First-principles data

Crystal, Space group, Theory, Remark, Result
SnSi₂CGe₂, P3m1, PBE, -, N(E) within ~0.2 eV of EF 0.270 states/eV per atom
Na₆CS, P6̄m2, LDA, doubtful: it includes the strain energy of another functional's geometry, enthalpy of formation 0.18 eV per atom